Pd$_3$Te$_2$Se$_2$ in #8
functional: DFT (r2SCAN)
cell volume per atom: 21.6 A^3/atom